Zn₂SeS (P3m1), uniaxial strain ε = -2% along [11-20] by PET-OMat-S (machine-learned potential) => strain energy Es 2.254 meV per atom, uniaxial tensile stress (negative in compression) -1.667 GPa
arsenopyrite (iron arsenide sulfide), (001) plane strained biaxially by -0.75% by r2SCAN => strain energy Es 2.058 meV per atom, average in-plane stress (tensile positive) -3.108 GPa
Zn₂GeSiN₄ (Pc), uniaxial strain ε = +1.2% along [001] by PBEsol => strain energy Es 1.335 meV per atom, uniaxial tensile stress (negative in compression) 3.433 GPa
LiBaP (P-62m), +1.6% biaxial strain in the (0001) plane by PBEsol => strain energy Es 2.302 meV per atom, average in-plane stress (tensile positive) 0.911 GPa
Zn₂MnLa (P4/mmm), uniaxial strain ε = -2% along [100] by CHGNet 0.3.0 (machine-learned potential) => strain energy Es 0.702 meV per atom, uniaxial tensile stress (negative in compression) -0.555 GPa
strontium zirconium trioxide (SrZrO₃) (Imma), strained +3.6% in shear between [010] and [001] by rigid-ion Morse (force field) => strain energy Es 3.975 meV per atom, τ_shear 2.506 GPa
GeSiC₂ (R3m), (11-20) plane strained biaxially by +1% by GFN1-xTB (tight binding) => strain energy Es 3.015 meV per atom, average in-plane stress (tensile positive) 4.031 GPa
Zr₃SiO₈ (P-43m), uniaxial [110] strain of +3.6%, laterally clamped by PET-OMat-S+D3(BJ) (machine-learned potential) => strain energy Es 13.68 meV per atom, uniaxial tensile stress (negative in compression) 11.00 GPa
Nb₃Ta₃Ge₂ (R32), uniaxial strain ε = -1.5% along [0001] by PET-OMAD-S (machine-learned potential) => strain energy Es 1.826 meV per atom, uniaxial tensile stress (negative in compression) -2.356 GPa
Al₄ZnMgO₈ (F-43m), uniaxial strain ε = -2% along [001] by MACE-MPA-0 (machine-learned potential) => strain energy Es 2.055 meV per atom, uniaxial tensile stress (negative in compression) -3.305 GPa
Ba2BiTaO6 (R-3), +1% biaxial strain in the (0001) plane by PBE => strain energy Es 2.004 meV per atom, average in-plane stress (tensile positive) 2.150 GPa
AlTi₆SiC₄ (P-6m2), (0001) plane strained biaxially by +3% by PBE => strain energy Es 25.59 meV per atom, average in-plane stress (tensile positive) 10.66 GPa
W₂ZnCdO₈ (P2), (100) plane strained biaxially by +1.6% by PBE => strain energy Es 3.541 meV per atom, average in-plane stress (tensile positive) 2.848 GPa
SnGeTe₂ (R-3m), (0001) plane strained biaxially by +3.6% by MACE-MPA-0 (machine-learned potential) => strain energy Es 12.67 meV per atom, average in-plane stress (tensile positive) 1.856 GPa
diantimony tritelluride (Sb₂Te₃) (Pnma), (100) plane strained biaxially by +1% by LDA => strain energy Es 1.196 meV per atom, average in-plane stress (tensile positive) 0.593 GPa
1T-stannic sulfide, (0001) plane strained biaxially by +2% by PBEsol+D3 => strain energy Es 7.568 meV per atom, average in-plane stress (tensile positive) 2.808 GPa